DFT results

formula & space group & system & method & remark & result \\
\hline
Cs$_{4}$Ag$_{2}$PAs & Amm2, #38 & - & optB88-vdW & - & enthalpy of formation -0.45 eV/atom \\
magnesium orthotitanate & P$\bar{3}$m1, #164 & +4.5% shear, axes [1$\bar{1}$00] and [0001] & PBEsol+DMFT & - & largest long-lived d-shell local moment in the paramagnetic state 0.000 μB; maximum instantaneous local moment of a d shell 1.223 μB \\
Hf$_{6}$Al$_{3}$C$_{2}$N & C2/m, #12 & - & HISS & - & density of electronic states g(E) within roughly 0.4 eV on either side of the Fermi level 0.221 states/eV per atom; mixing energy relative to Hf$_{2}$AlN and Hf$_{2}$AlC in the R$\bar{3}$m structure -21.91 meV atom⁻¹ \\
Cd$_{4}$SSe$_{2}$Te & P$\bar{4}$m2, #115 & - & PBEsol+D3(BJ)-ATM & - & softest optical mode frequency at q = 0 (negative if unstable) 28.00 cm-1 \\
double perovskite barium indium tantalate & - & - & r2SCAN & - & softest optical mode frequency at q = 0 (negative if unstable) 68.59 cm-1 \\
NaLiZnPbSe$_{4}$ & Pc, #7 & - & r2SCAN+rVV10+SOC & - & directionally averaged hole effective mass (harmonic mean) 0.458 mₑ \\
YZrCu$_{2}$Sn$_{2}$ & P$\bar{6}$m2, #187 & - & SOGGA11 & - & enthalpy of formation -0.64 eV/atom \\
Ir2CoNi & C2/m & - & MACE-MPA-0 (machine-learned potential) & without LO-TO splitting & maximum zone-center phonon frequency (no LO-TO splitting) 229 cm-1 \\
Zr$_{2}$GeSiO$_{8}$ & I$\bar{4}$, #82 & - & N12 & - & enthalpy of formation -2.86 eV/atom \\
Mg2Y2AgAu3 & I4mm & - & LDA & - & density of electronic states g(E) within roughly 0.2 eV on either side of the Fermi level 0.511 states/eV per atom \\
ZrTaSnSe$_{6}$ & P3m1, #156 & - & r2SCAN+rVV10 & - & softest optical mode frequency at q = 0 (negative if unstable) 19.68 cm-1 \\
Ni$_{2}$AgAu & P2/m, #10 & - & PBEsol & - & net magnetic moment μ 0.18 μB per atom \\